Simulation summary

N12 run on AgCu in P4/mmm finished: elastic stiffness constant C13 = 103.3 GPa, elastic stiffness constant C33 = 131.4 GPa, elastic stiffness constant C44 = 59.36 GPa, Poisson's ratio (Voigt–Reuss–Hill average) = 0.353, longitudinal sound speed in the polycrystalline material = 4.097 km/s, polycrystalline shear wave velocity = 1.950 km/s
DFT-PBEsol run on SrPtZn2 in R-3m finished: elastic stiffness constant C13 = 24.31 GPa, elastic stiffness constant C33 = 82.24 GPa, elastic stiffness constant C44 = 15.61 GPa, Drude ħω_p (rms average over x, y and z) = 5.340 eV, basal-plane Drude plasma energy ħω_p = 6.223 eV, Drude plasma energy ħω_p along the c axis = 2.846 eV
DFT-PBEsol run on Ca₄Nb₂O₉ in P6₃/m, #176 finished: elastic stiffness constant C13 = 58.81 GPa, elastic stiffness constant C33 = 128.2 GPa, elastic stiffness constant C44 = 43.67 GPa, Poisson's ratio (Voigt–Reuss–Hill average) = 0.297, longitudinal sound speed in the polycrystalline material = 6.572 km/s, polycrystalline shear wave velocity = 3.533 km/s
DFT-PBEsol run on Nb₂Ta in C2/m, #12 (remark: doubtful: it relaxed to a cell whose proportions differ from the given one's by over 8%) finished: elastic stiffness constant C13 = 148.6 GPa, elastic stiffness constant C33 = 274.2 GPa, elastic stiffness constant C44 = 35.43 GPa, Poisson's ratio (Voigt–Reuss–Hill average) = 0.390, longitudinal sound speed in the polycrystalline material = 4.657 km/s, polycrystalline shear wave velocity = 1.976 km/s
rev-vdW-DF2 run on CsLiSe in P4/nmm finished: elastic stiffness constant C13 = 15.01 GPa, elastic stiffness constant C33 = 31.66 GPa, elastic stiffness constant C44 = 10.96 GPa, Poisson's ratio (Voigt–Reuss–Hill average) = 0.248, longitudinal sound speed in the polycrystalline material = 3.045 km/s, polycrystalline shear wave velocity = 1.764 km/s
DFT-PBEsol run on LiCd2AlSe4 in I-4 finished: elastic stiffness constant C13 = 37.39 GPa, elastic stiffness constant C33 = 58.43 GPa, elastic stiffness constant C44 = 21.44 GPa, Poisson's ratio (Voigt–Reuss–Hill average) = 0.337, longitudinal sound speed in the polycrystalline material = 3.762 km/s, polycrystalline shear wave velocity = 1.867 km/s
DFT-PBEsol run on MgZn2S3 in P3m1 finished: elastic stiffness constant C13 = 43.78 GPa, elastic stiffness constant C33 = 127.2 GPa, elastic stiffness constant C44 = 20.85 GPa, Poisson's ratio (Voigt–Reuss–Hill average) = 0.333, longitudinal sound speed in the polycrystalline material = 5.558 km/s, polycrystalline shear wave velocity = 2.784 km/s
DFT-HSE06 run on Co2Al3 in I4/mmm finished: elastic stiffness constant C13 = 108.9 GPa, elastic stiffness constant C33 = 197.5 GPa, elastic stiffness constant C44 = 117.2 GPa, maximum local spin moment = 0.995 μ_B, Poisson's ratio (Voigt–Reuss–Hill average) = 0.252, longitudinal sound speed in the polycrystalline material = 7.034 km/s
DFT-r2SCAN run on Ni₂CuIn in P4/mmm, #123 finished: elastic stiffness constant C13 = 139.2 GPa, elastic stiffness constant C33 = 207.9 GPa, elastic stiffness constant C44 = 104.0 GPa, Poisson's ratio (Voigt–Reuss–Hill average) = 0.312, longitudinal sound speed in the polycrystalline material = 5.177 km/s, polycrystalline shear wave velocity = 2.704 km/s
DFT-PBEsol run on SrCa₃S₄ in P4/mmm, #123 finished: elastic stiffness constant C13 = 21.56 GPa, elastic stiffness constant C33 = 134.5 GPa, elastic stiffness constant C44 = 31.00 GPa, Poisson's ratio (Voigt–Reuss–Hill average) = 0.227, longitudinal sound speed in the polycrystalline material = 6.136 km/s, polycrystalline shear wave velocity = 3.647 km/s
DFT-PBEsol run on TiNbZn2 in P4/mmm finished: elastic stiffness constant C13 = 115.9 GPa, elastic stiffness constant C33 = 199.1 GPa, elastic stiffness constant C44 = 121.0 GPa, Drude ħω_p (rms average over x, y and z) = 4.825 eV, basal-plane Drude plasma energy ħω_p = 5.251 eV, Drude plasma energy ħω_p along the c axis = 3.833 eV
DFT-PBEsol run on Na₂CaSnCl₆ in R3, #146 finished: elastic stiffness constant C13 = 20.41 GPa, elastic stiffness constant C33 = 32.06 GPa, elastic stiffness constant C44 = 11.77 GPa, Poisson's ratio (Voigt–Reuss–Hill average) = 0.344, longitudinal sound speed in the polycrystalline material = 3.791 km/s, polycrystalline shear wave velocity = 1.849 km/s